First-principles data

Formula & Space group & Functional & Remark & ΔH$_{mix}$ relative to Sc$_4$InAl$_3$N$_8$ (P2/m) and Sc$_4$InGa$_3$N$_8$ (P2/m) [meV atom⁻¹] \\
\hline
Sc4InAlGa2N8 & P2/m & DFT (r2SCAN) & doubtful: the cell and its end members may not have kept one structure & 2.126 \\